{"compound": "Rh", "space_group": "Fm-3m", "system": "Os on Rh's site at the intrinsic stacking fault on (111)", "method": "r2SCAN", "Q_Bader(Os), site nearest the fault plane [e]": 0.17, "d_min(Os–X) at the site nearest the fault plane, X = any neighboring atom [Å]": 2.665, "osmium Bader net charge away from the fault (bulk-like site) [e]": 0.18, "shortest interatomic distance to Os at a site far from the fault [Å]": 2.668, "ΔV_rel at a site remote from the fault plane [Å³]": 0.2}
{"compound": "the first intermediate in the aqueous cleavage of the Ga-As bond of Ga(OH)2(H2O)-AsH2 (a cluster model of GaAs) by HBr", "system": "3 further explicit waters, etchant at 1 mol/L, its parts already together, a path on which the metal first binds the new group; at this point: with the bond whole and a new group other than water on the metal", "method": "B3LYP-D4/C-PCM", "Ga–As(leaving group) distance [Å]": 2.428, "Ga-Br bond length (entering group) [Å]": 2.409, "bond angle between the newly attached and departing groups [deg]": 117}